First-principles data

Within HSE06, Ca2MgNi2 (100) (Immm, No. 71) (thickness t = 8.3 Å) is found to have a calculated band gap Eg of 0.00 eV. Within HISS, IrPtGe2 (P2_1/m, No. 11) is found to have a calculated band gap Eg of 0.00 eV. A sheet of SnZnSSe (R3m) (2 layers) was studied in HSE06@PBE, where its calculated band gap Eg equals 1.90 eV. TaW2B4 (010) (Immm, No. 71) (thickness t = 8.0 Å) was studied in rev-vdW-DF2, where its calculated band gap Eg equals 0.00 eV. Within HSE06+D3(BJ), a 2D sheet of Nb5Se2 (I4/mmm, No. 139) (2 monolayers) is found to have a calculated band gap Eg of 0.00 eV. Sc2MgGa (Fm-3m, No. 225) was studied in LDA, where its calculated band gap Eg equals 0.00 eV. The (10-10) surface of LaPdSn (P-62m) (6.6 Å film) was studied in r2SCAN+SOC, where its calculated band gap Eg equals 0.00 eV. Within r2SCAN+D3(BJ)-ATM+SOC, Nb2VC2 (001) (C2/m, No. 12) (thickness t = 22.1 Å) is found to have a calculated band gap Eg of 0.00 eV. A slab cut parallel to the (11-20) plane of Ta2VC2 (about 9 Å thick, orientation given in the ordered crystal's axes, with niobium in place of the outermost tantalum) was studied in GGA-PBEsol, where its calculated band gap Eg equals 0.00 eV. Within GGA-PBEsol, PtIn4 (101) (P4/nbm, No. 125) (thickness t = 4.3 Å) is found to have a calculated band gap Eg of 0.00 eV. CdIn8 (I4/mmm, No. 139) was studied in r²SCAN, where its calculated band gap Eg equals 0.00 eV. Within HSE06, a slab cut parallel to the (100) plane of ScTe4 (approximately 13 Å thick, with S on the outermost Te sites) is found to have a calculated band gap Eg of 0.00 eV.